{"compound": "Si(111), with one H on each top Si atom", "system": "C atom (in C2H5; bonded to 3 H and C) of reacted C2H4 (turned into C2H5 (with H from the slab, on Si)), coverage 0.87 per nm²", "method": "HSE06 ΔSCF on r2SCAN+rVV10 geometries", "remark": "other products may be lower", "C 1s BE (vs. E_vac of the adsorbate-free surface, one-point calibration to experiment) [eV]": 289.39}
{"compound": "gaseous pentamethylcyclopentadiene (C5Me5H)", "system": "C atom (bonded to 3 H and C; C-C 1.49 Å; the higher in binding energy of 2 such; one of 2 alike), isolated, in vacuum", "method": "HSE06 ΔSCF on r2SCAN+rVV10 geometries", "C 1s XPS binding energy on the vacuum scale with single-line experimental calibration [eV]": 290.38, "C 1s binding energy shift relative to C bonded to 4 H in gas-phase CH₄ [eV]": -0.46}
{"compound": "(2×2)-O_hcp/Ru(0001) at θ_O = 0.25", "system": "C atom (in C9H9O3Ru; bonded to O and Ru) of the adsorbed product of the step Ru(dmbd)(CO)3 → C9H9O3Ru* + H* (Ru(dmbd)(CO)3 dissociates at a C-H bond of one of the diene's methyls; dmbd = 2,3-dimethylbutadiene), adsorbed at an areal density of 0.99/nm²", "method": "r2SCAN ΔSCF on r2SCAN+rVV10 geometries", "remark": "its lab check passed, but had no case like this; the product may have lower forms", "BE(C 1s) relative to the Fermi edge with single-line experimental calibration [eV]": 286.75}
{"compound": "hydroxylated monoclinic HfO2(-111), with 2.3 terminal OH and 2.3 bridging OH per nm²", "system": "C atom (bonded to 2 H, C and Al; C-C 1.54 Å, C-Al 1.98 Å) of intact adsorbed AlEt3, coverage 0.76 per nm²", "method": "PBEsol ΔSCF on r2SCAN+rVV10 geometries", "remark": "its lab check passed, but had no case like this; a bond of the surface opens", "C 1s BE (vs. E_vac of the adsorbate-free surface, one-point calibration to experiment) [eV]": 288.12}
{"compound": "β-Si₃N₄(0001) termination carrying 6.0 NH₂ + 6.0 NH per nm²", "system": "C atom (bonded to 3 H and Al; one of 2 alike) of intact adsorbed AlMe2Cl, adsorbed at an areal density of 0.67/nm²", "method": "PBEsol ΔSCF on r2SCAN+rVV10 geometries", "remark": "its lab check passed, but had no case like this", "C 1s BE (vs. E_vac of the adsorbate-free surface, one-point calibration to experiment) [eV]": 287.26}
{"compound": "hydroxylated α-cristobalite SiO₂(101) (single silanols, 4.9 OH/nm²)", "system": "C atom (in a molecule with no bond to the surface; bonded to 2 H, O and C) of intact adsorbed SiMe3(OEt), adsorbed at an areal density of 0.61/nm²", "method": "r2SCAN ΔSCF on r2SCAN+rVV10 geometries", "remark": "its lab check passed, but had no case like this", "C 1s BE (vs. E_vac of the adsorbate-free surface, one-point calibration to experiment) [eV]": 292.08}
{"compound": "Mo(110)-(2×1)-O (θ = 1/2, 3-fold hollow sites)", "system": "C atom (bonded to H and 2 C, and to 2 Mo of the surface) of intact adsorbed (benzene)(1,3-cyclohexadiene)ruthenium, adsorbed at an areal density of 0.89/nm²", "method": "PBEsol ΔSCF on r2SCAN+rVV10 geometries", "remark": "its lab check passed, but had no case like this; partly dissociated, with a bond stretched by over 18%; at best metastable, as a reacted form is lower", "BE(C 1s) relative to the Fermi edge with single-line experimental calibration [eV]": 284.23}
{"compound": "bare, unpassivated amorphous InGaZnO₄", "system": "C atom (in C2H6Ga; bonded to 3 H and Ga; C-Ga 1.97 Å) of reacted GaMe3 (split into C2H6Ga (on O) and CH3 (on Ga)), adsorbed at an areal density of 0.86/nm²", "method": "PBEsol ΔSCF on r2SCAN+rVV10 geometries", "remark": "its lab check passed, but had no case like this; one small patch, and a learned potential made the glass; other products may be lower", "C 1s BE (vs. E_vac of the adsorbate-free surface, one-point calibration to experiment) [eV]": 289.86}
{"compound": "clean (110) surface of RuAl", "system": "C atom (in C10H9Ru; bonded to H, 2 C and Ru; one of 6 alike) of reacted RuCp2 (split into C10H9Ru (on Al and Ru) and H (on Ru)), adsorbed at an areal density of 1.00/nm²", "method": "r2SCAN ΔSCF on r2SCAN+rVV10 geometries", "remark": "its lab check passed, but had no case like this; other products may be lower", "BE(C 1s) relative to the Fermi edge with single-line experimental calibration [eV]": 284.63}
{"compound": "clean Ir(111) surface", "system": "C atom (in CO; bonded to O, and to Ir of the surface; one of 2 alike) of reacted Cr(CO)6 (split into C4CrO4 (on Ir) and 2 × CO (on Ir)), adsorbed at an areal density of 0.98/nm²", "method": "r2SCAN ΔSCF on r2SCAN+rVV10 geometries", "remark": "its lab check passed, but had no case like this; other products may be lower", "BE(C 1s) relative to the Fermi edge with single-line experimental calibration [eV]": 286.14}
{"compound": "clean Al(111) surface", "system": "C atom (in C2H5; bonded to 2 H and C, and to Al of the surface) of reacted ZnEt2 (split into C2H5Zn (on Al) and C2H5 (on Al)), adsorbed at an areal density of 0.91/nm²", "method": "RPBE ΔSCF on r2SCAN+rVV10 geometries", "remark": "its lab check passed, but had no case like this; other products may be lower", "BE(C 1s) relative to the Fermi edge with single-line experimental calibration [eV]": 283.19}
{"compound": "clean W(110) surface", "system": "C atom (bonded to 3 H and C, and to W of the surface; one of 2 alike) of intact adsorbed acetylacetone (enol), adsorbed at an areal density of 0.88/nm²", "method": "PBEsol ΔSCF on r2SCAN+rVV10 geometries", "remark": "its lab check passed, but had no case like this", "BE(C 1s) relative to the Fermi edge with single-line experimental calibration [eV]": 284.97}
{"compound": "bare NiSi(010), in the setting Pnma, whose b is the shortest axis", "system": "C atom (bonded to 3 H, and to Ni of the surface) of intact adsorbed InMe3, coverage 0.89 per nm²", "method": "PBEsol ΔSCF on r2SCAN+rVV10 geometries", "remark": "its lab check passed, but had no case like this; the thin slab distorts; the surface is metastable, as it has a lower form; partly dissociated, with a bond stretched by over 18%; at best metastable, as a reacted form is lower", "BE(C 1s) relative to the Fermi edge with single-line experimental calibration [eV]": 283.19}
{"compound": "bare α-Al2O3(0001)", "system": "C atom (in C2H6N; bonded to 3 H and N; one of 2 alike) of reacted Ta(NMe2)5 (split into C8H24N4Ta (on Al and O) and C2H6N (on Al)), coverage 0.73 per nm²", "method": "HSE06 ΔSCF on r2SCAN+rVV10 geometries", "remark": "its lab check passed, but had no case like this; other products may be lower", "C 1s BE (vs. E_vac of the adsorbate-free surface, one-point calibration to experiment) [eV]": 289.98}
{"compound": "CoSi₂(111) without adsorbates, its outer trilayer consisting of one Co plane between two Si planes", "system": "C atom (bonded to O and 2 C, and to Co of the surface) of intact adsorbed acetylacetone (enol), adsorbed at an areal density of 0.91/nm²", "method": "PBEsol ΔSCF on r2SCAN+rVV10 geometries", "remark": "its lab check passed, but had no case like this", "BE(C 1s) relative to the Fermi edge with single-line experimental calibration [eV]": 285.53}
{"compound": "clean Cu(111) surface", "system": "C atom (in CH3; bonded to 3 H, and to 3 Cu of the surface) of reacted (3-dimethylaminopropyl)dimethylindium (split into C6H15InN (on Cu) and CH3 (on Cu)), adsorbed at an areal density of 1.14/nm²", "method": "r2SCAN ΔSCF on r2SCAN+rVV10 geometries", "remark": "its lab check passed, but had no case like this; other products may be lower", "BE(C 1s) relative to the Fermi edge with single-line experimental calibration [eV]": 283.72}